MACE-MPA-0+D3(BJ) (machine-learned potential) predicts that GeCr2SiTe6 (space group R3) (remark: without LO-TO splitting) has a highest zone-center phonon frequency of 400 cm-1.

MACE-MPA-0 (machine-learned potential) gives Mg2Li3 (space group C2/m) (remark: without LO-TO splitting) a highest zone-center phonon frequency of 319 cm-1.

MACE-MPA-0 (machine-learned potential) predicts that ordered NiGe0.5Si0.5 (space group Pmn2_1) (remark: without LO-TO splitting) has a highest zone-center phonon frequency of 355 cm-1.

DFT (PBE) gives ordered In0.8Al0.2As (space group R3m) (remark: without LO-TO splitting) a highest zone-center phonon frequency of 340 cm-1.

Stillinger-Weber (force field) predicts that ZnHgCdTe3 (space group Imm2) (remark: without LO-TO splitting) has a highest zone-center phonon frequency of 258 cm-1.

MACE-MPA-0 (machine-learned potential) predicts that SnGe2Se2Te (space group P3m1) (remark: without LO-TO splitting) has a highest zone-center phonon frequency of 185 cm-1.

PET-MAD-S 1.6+D3(BJ) (machine-learned potential) predicts that SnGeSSe3 (space group Pm) (remark: without LO-TO splitting) has a highest zone-center phonon frequency of 320 cm-1.

PET-OMat-S (machine-learned potential) gives Pd3Ir (space group P-3m1) (remark: without LO-TO splitting) a highest zone-center phonon frequency of 205 cm-1.

MACE-MPA-0 (machine-learned potential) gives HfTiC2 (space group P4/mmm) (remark: without LO-TO splitting) a highest zone-center phonon frequency of 609 cm-1.

MACE-MPA-0 (machine-learned potential) predicts that PdPtSi2 (space group Pmc2_1) (remark: without LO-TO splitting) has a highest zone-center phonon frequency of 348 cm-1.

MACE-MPA-0 (machine-learned potential) gives RuNiSi4 (space group C2/m) (remark: without LO-TO splitting) a highest zone-center phonon frequency of 371 cm-1.

PET-OMAD-S+D3(BJ) (machine-learned potential) gives NaLiCl2 (space group P4/mmm) (remark: without LO-TO splitting) a highest zone-center phonon frequency of 271 cm-1.

MACE-MPA-0 (machine-learned potential) gives IrTiSi2 (space group Pmc2_1) (remark: without LO-TO splitting) a highest zone-center phonon frequency of 422 cm-1.

SevenNet-l3i5 (machine-learned potential) gives HfCaO2F2 (space group R3m) (remark: without LO-TO splitting) a highest zone-center phonon frequency of 656 cm-1.

PET-OMat-S (machine-learned potential) predicts that CsCuCl2Br (space group Cmcm) (remark: without LO-TO splitting) has a highest zone-center phonon frequency of 269 cm-1.

SevenNet-0+D3(BJ) (machine-learned potential) gives ordered In0.5Ga0.5S (space group P6_3mc) (remark: without LO-TO splitting) a highest zone-center phonon frequency of 318 cm-1.

DFT (PBE) predicts that LuRbOS (space group R3m) (remark: without LO-TO splitting) has a highest zone-center phonon frequency of 363 cm-1.

PET-OMAD-S (machine-learned potential) predicts that ScPdZnAl (space group F-43m) (remark: without LO-TO splitting) has a highest zone-center phonon frequency of 266 cm-1.

DFT (PBEsol) gives CdHgSeTe (space group P3m1) (remark: without LO-TO splitting) a highest zone-center phonon frequency of 175 cm-1.

DFT (PBE) predicts that WSiC2 (space group P3m1) (remark: without LO-TO splitting) has a highest zone-center phonon frequency of 766 cm-1.

PET-OMat-S (machine-learned potential) predicts that GeSi4C (space group P3m1) (remark: without LO-TO splitting) has a highest zone-center phonon frequency of 723 cm-1.

DFT (PBEsol) gives CoHfSi (space group F-43m) (remark: without LO-TO splitting) a highest zone-center phonon frequency of 271 cm-1.

PET-MAD-S 1.6 (machine-learned potential) gives Ga2Sc2Li (space group P4/mbm) (remark: without LO-TO splitting) a highest zone-center phonon frequency of 390 cm-1.

PET-OMAD-S+D3(BJ) (machine-learned potential) predicts that PbSnI6 (space group R3) (remark: without LO-TO splitting) has a highest zone-center phonon frequency of 156 cm-1.

MACE-MPA-0 (machine-learned potential) predicts that AlGaAsSb (space group P3m1) (remark: without LO-TO splitting) has a highest zone-center phonon frequency of 334 cm-1.

PBE+D3(BJ) gives ordered InSe0.5S0.5 (space group R3m) (remark: without LO-TO splitting) a highest zone-center phonon frequency of 266 cm-1.

DFT (PBE) predicts that NiPtGeSi (space group Pmc2_1) (remark: without LO-TO splitting) has a highest zone-center phonon frequency of 341 cm-1.

PET-MAD-S 1.6 (machine-learned potential) gives SnPb2S2Te (space group P3m1) (remark: without LO-TO splitting) a highest zone-center phonon frequency of 217 cm-1.

SevenNet-l3i5 (machine-learned potential) predicts that Cd5S2SeTe2 (space group R3m) (remark: without LO-TO splitting) has a highest zone-center phonon frequency of 253 cm-1.

MACE-MPA-0 (machine-learned potential) predicts that CoFeSi4 (space group R-3m) (remark: without LO-TO splitting) has a highest zone-center phonon frequency of 315 cm-1.

MACE-MPA-0 (machine-learned potential) gives Al4CuIr (space group I422) (remark: without LO-TO splitting) a highest zone-center phonon frequency of 345 cm-1.

PET-OMat-S+D3(BJ) (machine-learned potential) predicts that Sn3S4Se2 (space group Cm) (remark: without LO-TO splitting) has a highest zone-center phonon frequency of 318 cm-1.